[r²SCAN + dilute-defect thermodynamics with r²SCAN vibrations] hexagonal intermetallic Al3Y in P6_3/mmc, Y vacancy defect (remark: this method missed its lab check on diffusion in compounds): log10 c_eq (per lattice site) at 400 °C, stoichiometric composition = -13.2, log10 of the equilibrium defect concentration per lattice site at 400 °C with 0.2 at.% excess Al = -6.4, log10 of the equilibrium defect concentration per lattice site at 400 °C with 0.2 at.% excess Y = -25.9
[PBEsol + dilute-defect thermodynamics with r²SCAN vibrations] tetragonal tungsten silicide (W5Si3) in I4/mcm, W_Si–Si_i complex, lowest-energy configuration found (remark: not checked against measurements): log10 c_eq (per lattice site) at 400 °C, stoichiometric composition = -35.6, log10 of the equilibrium defect concentration per lattice site at 400 °C with 0.2 at.% excess Si = -37.8, log10 of the equilibrium defect concentration per lattice site at 400 °C with 0.2 at.% excess W = -34.4
[RPBE + dilute-defect thermodynamics with r²SCAN vibrations] cubic intermetallic Al3Lu in Pm-3m, Lu vacancy defect (remark: the same calculation in r2SCAN missed its lab check on diffusion in compounds): log10 c_eq (per lattice site) at 400 °C, stoichiometric composition = -8.7, log10 of the equilibrium defect concentration per lattice site at 400 °C with 0.2 at.% excess Al = -3.4, log10 of the equilibrium defect concentration per lattice site at 400 °C with 0.2 at.% excess Lu = -15.8
[PBEsol + dilute-defect thermodynamics with r²SCAN vibrations] trigonal intermetallic Cu2Al3 in P-3m1, Al self-interstitial, interstitial void site, not a split interstitial, lowest-energy configuration found (remark: not checked against measurements): log10 c_eq (per lattice site) at 400 °C, stoichiometric composition = -8.0, log10 of the equilibrium defect concentration per lattice site at 400 °C with 0.2 at.% excess Al = -7.9, log10 of the equilibrium defect concentration per lattice site at 400 °C with 0.2 at.% excess Cu = -8.0
[RPBE + dilute-defect thermodynamics with r²SCAN vibrations] cubic cobalt silicide (CoSi) in P2_13, Co on the Si site (remark: not checked against measurements; the vibrations' electronic state is unsure): log10 c_eq (per lattice site) at 400 °C, stoichiometric composition = -8.3, log10 of the equilibrium defect concentration per lattice site at 400 °C with 0.2 at.% excess Co = -2.7, log10 of the equilibrium defect concentration per lattice site at 400 °C with 0.2 at.% excess Si = -19.4
[r²SCAN + dilute-defect thermodynamics with r²SCAN vibrations] orthorhombic rhodium silicide (Rh2Si) in Pnma, Si vacancy defect (remark: this method missed its lab check on diffusion in compounds): log10 c_eq (per lattice site) at 400 °C, stoichiometric composition = -11.1, log10 of the equilibrium defect concentration per lattice site at 400 °C with 0.2 at.% excess Rh = -5.8, log10 of the equilibrium defect concentration per lattice site at 400 °C with 0.2 at.% excess Si = -21.4
[PBEsol + dilute-defect thermodynamics with r²SCAN vibrations] cubic intermetallic Mo3Al in Pm-3n, Mo on the Al site (remark: not checked against measurements): log10 c_eq (per lattice site) at 400 °C, stoichiometric composition = -9.2, log10 of the equilibrium defect concentration per lattice site at 400 °C with 0.2 at.% excess Al = -15.8, log10 of the equilibrium defect concentration per lattice site at 400 °C with 0.2 at.% excess Mo = -2.7
[r²SCAN + dilute-defect thermodynamics with r²SCAN vibrations] NiSi in Pnma, Ni on Si's site (remark: not checked against measurements): log10 c_eq (per lattice site) at 400 °C, stoichiometric composition = -13.5, log10 of the equilibrium defect concentration per lattice site at 400 °C with 0.2 at.% excess Ni = -2.7, log10 of the equilibrium defect concentration per lattice site at 400 °C with 0.2 at.% excess Si = -26.0
[r²SCAN + dilute-defect thermodynamics with r²SCAN vibrations] cubic intermetallic PtAl in P2_13, Al vacancy defect (remark: this method missed its lab check on diffusion in compounds): log10 c_eq (per lattice site) at 400 °C, stoichiometric composition = -12.1, log10 of the equilibrium defect concentration per lattice site at 400 °C with 0.2 at.% excess Al = -18.8, log10 of the equilibrium defect concentration per lattice site at 400 °C with 0.2 at.% excess Pt = -7.8
[PBEsol + dilute-defect thermodynamics with r²SCAN vibrations] cubic nickel silicide (Ni3Si) in Pm-3m, Si on the Ni site (remark: not checked against measurements; uses lower magnetic states in which it wasn't relaxed): log10 c_eq (per lattice site) at 400 °C, stoichiometric composition = -8.4, log10 of the equilibrium defect concentration per lattice site at 400 °C with 0.2 at.% excess Ni = -14.1, log10 of the equilibrium defect concentration per lattice site at 400 °C with 0.2 at.% excess Si = -2.7
[r²SCAN + dilute-defect thermodynamics with r²SCAN vibrations] cubic intermetallic NiAl in Pm-3m, Ni on the Al site (remark: not checked against measurements): log10 c_eq (per lattice site) at 400 °C, stoichiometric composition = -5.7, log10 of the equilibrium defect concentration per lattice site at 400 °C with 0.2 at.% excess Al = -11.8, log10 of the equilibrium defect concentration per lattice site at 400 °C with 0.2 at.% excess Ni = -2.7
[RPBE + dilute-defect thermodynamics with r²SCAN vibrations] tetragonal intermetallic Ru2Al3 in I4/mmm, Ru on the Al site, Wyckoff multiplicity 2, site symmetry 4/mmm (remark: not checked against measurements; uses lower magnetic states in which it wasn't relaxed): log10 c_eq (per lattice site) at 400 °C, stoichiometric composition = -13.9, log10 of the equilibrium defect concentration per lattice site at 400 °C with 0.2 at.% excess Al = -24.8, log10 of the equilibrium defect concentration per lattice site at 400 °C with 0.2 at.% excess Ru = -3.1
[PBEsol + dilute-defect thermodynamics with r²SCAN vibrations] cubic intermetallic Zr3Al in Pm-3m, Al self-interstitial, interstitial void site, not a split interstitial, lowest-energy configuration found (remark: not checked against measurements): log10 c_eq (per lattice site) at 400 °C, stoichiometric composition = -26.4, log10 of the equilibrium defect concentration per lattice site at 400 °C with 0.2 at.% excess Al = -24.1, log10 of the equilibrium defect concentration per lattice site at 400 °C with 0.2 at.% excess Zr = -28.7
[PBEsol + dilute-defect thermodynamics with r²SCAN vibrations] Re2Al in I4/mmm, interstitial Al, Al-Re dumbbell on Re's site, oriented about ⟨01-1⟩ (remark: not checked against measurements): log10 c_eq (per lattice site) at 400 °C, stoichiometric composition = -53.6, log10 of the equilibrium defect concentration per lattice site at 400 °C with 0.2 at.% excess Al = -48.6, log10 of the equilibrium defect concentration per lattice site at 400 °C with 0.2 at.% excess Re = -58.5
[PBEsol + dilute-defect thermodynamics with r²SCAN vibrations] hexagonal titanium silicide (Ti5Si3) in P6_3/mcm, Ti vacancy defect, 4-fold site with point symmetry 3.2 (remark: the same calculation in r2SCAN missed its lab check on diffusion in compounds): log10 c_eq (per lattice site) at 400 °C, stoichiometric composition = -20.4, log10 of the equilibrium defect concentration per lattice site at 400 °C with 0.2 at.% excess Si = -15.6, log10 of the equilibrium defect concentration per lattice site at 400 °C with 0.2 at.% excess Ti = -23.4
[RPBE + dilute-defect thermodynamics with r²SCAN vibrations] CuAl in C2/m, Al vacancy, site of multiplicity 4 and symmetry m, lowest such form found, cell with β = 125° (remark: the same calculation in r2SCAN missed its lab check on diffusion in compounds): log10 c_eq (per lattice site) at 400 °C, stoichiometric composition = -9.2, log10 of the equilibrium defect concentration per lattice site at 400 °C with 0.2 at.% excess Al = -9.6, log10 of the equilibrium defect concentration per lattice site at 400 °C with 0.2 at.% excess Cu = -9.0